DFT results

- SnGe (P3m1), +2% biaxial strain in the (0001) plane, other dimensions held: GFN1-xTB (tight binding) strain energy per atom 8.857 meV per atom, mean in-plane normal stress in the tension-positive convention 2.330 GPa